At the DFT-PBE level, a neutral tungsten vacancy (V_W) in α-tungsten (32-atom supercell) shows a near-Fermi-level density of states (DOS, window half-width ≈ 0.4 eV) of 0.480 states/eV per atom.